DFT results

| Crystal | Space group | Functional | Remark | Mixing energy relative to BiSeI and BiSeCl in the Pnma structure [meV atom⁻¹] |
|---|---|---|---|---|
| ordered BiSeI0.25Cl0.75 | Pm | DFT (r2SCAN) | doubtful: the cell and its end members may not have kept one structure | 9.745 |